* NH$_{2}$ adsorbed on the Ru(10$\bar{1}$5) surface with 1.8 preadsorbed Cp ligands per nm², 1.69 nm² cell: optB88-vdW//rev-vdW-DF2 (remark: the same calculation in rev-vdW-DF2 missed its lab check on clean surfaces; the clean surface's cell may differ in width) adsorption energy difference from the bare surface (positive if weaker) 0.17 eV
* SiH2I2 adsorbed on Si-terminated tetragonal MoSi2(112) precovered with 3.6 (Cp) per nm², 1.65 nm² cell: optB88-vdW//rev-vdW-DF2 (remark: the same calculation in rev-vdW-DF2 missed its lab check on clean surfaces; the search may have missed a lower arrangement of the layer; the clean surface's cell may differ in width) adsorption energy difference from the bare surface (positive if weaker) 0.15 eV
* H$_{2}$ on Ir(211) with 14.6 preadsorbed F atoms per nm², 1.09 nm² cell: rev-vdW-DF2 (remark: this method missed its lab check on clean surfaces; an adsorbed state may be short-lived; it may split as it lands; the layer has a lower arrangement that the search missed) adsorption energy difference from the bare surface (positive if weaker) 0.00 eV
* Ti(N(CH3)2)2Cl2 adsorbed on Si-terminated C54-TiSi2(111) precovered with 8.8 Si per nm², 1.36 nm² cell: rev-vdW-DF2 (remark: this method missed its lab check on clean surfaces; it binds differently on the clean surface) adsorption energy difference from the bare surface (positive if weaker) 0.87 eV